formula & case & functional & remark & C_Q(¹¹⁵In) [MHz] & electric field gradient asymmetry parameter \\
\hline
amorphous InGaZnO$_4$ & In atom (with a share of the trapped electrons; neighbours O at 2.20, 2.20, 2.21 and 2.29 Å; nearest metal Zn at 2.64 Å; 1.67 Å from the defect) at an O vacancy (charge 0; the missing O was bonded to 1 In, 1 Ga and 2 Zn; nearest metals In at 1.7 Å, Zn at 1.9 Å, Zn at 2.1 Å, Ga at 2.6 Å and In at 3.3 Å) & r²SCAN & such values missed their lab check, which had only other elements; a learned potential made the glass & -154 & 0.52 \\